Calculated properties

[PBEsol ΔSCF on r2SCAN+rVV10 geometries] bare Ge(100), with buckled dimers (p(2×2)), Ge atom (in Cl2Ge; bonded to 2 Cl, and to Ge of the surface) of reacted GeCl4 (split into Cl2Ge (on Ge) and 2 × Cl (on Ge)), coverage 0.78 per nm² (remark: its lab check passed, but had no case like this; a 3p hole stands in for the 3d one; other products may be lower; less sure, as electrons probably drifted into a level that the hole pulls down): Ge 3d5/2 BE (vs. E_vac of the adsorbate-free surface, one-point calibration to experiment) = 35.22 eV, Ge 3d5/2 relative binding energy (substrate line set to zero) = 1.40 eV